Computed values

At the PET-MAD-S 1.6 (machine-learned potential) level, Mo3ReS5TeSe2 in Pm (remark: doubtful: it includes the strain energy of another functional's geometry) shows a formation energy referenced to the Pm phases of Mo3ReS5Se3 and Mo3ReS5Te3 of 1.281 meV per atom. According to DFT (LDA), Mo3ReS5Te2Se in Pm (remark: doubtful: it includes the strain energy of another functional's geometry) has a formation energy referenced to the Pm phases of Mo3ReS5Se3 and Mo3ReS5Te3 of -11.55 meV per atom.